{"compound": "Ge dangling-bond centre with two Ge and one Si neighbours near the interface of SiO₂ and relaxed Si₀.₂₅Ge₀.₇₅(001)", "system": "0.5 Å into the Si0.25Ge0.75 from interface 2, total charge 0, reaction: Ge• + H2O → Ge-OH + H", "method": "r²SCAN", "remark": "one path at one site in one model; the bonds that change differ from those named; the released atom ends up bonded, not free; may include a change elsewhere in the stack; the reactants have a lower arrangement; only H's modes are counted; not checked against measurements", "ZPVE correction to the reverse reaction barrier with H [eV]": -0.084, "ZPE(transition state) − ZPE(final state) for deuterium [eV]": -0.059}